Calculated properties

crystal & space group & case & method & electronic density of states near the Fermi level (within about 0.4 eV) [states/eV per atom] \\
\hline
cadmium tin selenide Cd5Sn3Se8 & #166 & - & optPBE-vdW & 0.159 \\
Ta4Si3GeS4 & #121 & - & TM & 0.414 \\
intermetallic Y4Hf3ZrBi4 & #12 & - & MS-PBEl & 0.928 \\
tantalum(IV) selenide & #187 & -3% isotropic strain within the (0001) plane & HISS+SOC & 0.440 \\